{"formula": "Cl-covered Ge(111)", "case": "reaction H2(g) + Cl* → H* + HCl(g) (exchange with a surface group; the two bonds swap partners) at a surface Ge atom, 1.25 nm² cell", "xc": "r²SCAN+rVV10", "bond distance of the new H-Ge bond in the product state [Å]": 1.53}
{"formula": "otherwise clean Si(001)-2×1, with its top layer of Ge", "case": "reaction SiHCl* → SiCl* + H* (decomposition of an adsorbed fragment; the group's H moves to a surface Ge atom that is bonded to its site) bridging neighbouring atoms of two dimers in one row (Ge and Ge), 2.36 nm² cell", "xc": "r²SCAN+rVV10", "remark": "a state with two lone dangling bonds may have a lower, spin-polarized form", "bond distance of the new H-Ge bond in the product state [Å]": 1.54}